Calculated properties

As1 Hf1 Mo1 in Pnma, no. 62 by r²SCAN -> mean atomic volume 16.9 Å^3/atom